ordered Ga0.5Al0.5Se (space group R3m) | optB88-vdW | volume 25.3 Å³/atom
MgIrH4 (space group P4/mmm) | DFT-r2SCAN | formation energy 0.07 eV/atom